Computed values

r²SCAN+D3(BJ) gives RbCs3HFBr2 (Pm) (remark: doubtful: it includes the strain energy of another functional's geometry) an excess enthalpy over a mechanical mixture of P2/m Rb4HFBr2 and P2/m Cs4HFBr2 of 6.734 meV atom⁻¹.